Within PBEsol ΔSCF on r²SCAN geometries, a nitrogen interstitial defect adjacent to a substitutional selenium impurity (N_i–Se_Si) in diamond cubic Si (space group Fd-3m, #227) (charge +1, atom: Se with 4 Si at 2.41 to 3.08 Å, part of the defect) (remark: such values missed their lab check, which had only other elements; one k-point can split like atoms by about 0.3 eV; less sure, as charge may have moved towards the hole) is found to have a Se 3d core-level binding energy shift relative to substitutional Se on the Si site in charge state 0 of 0.38 eV.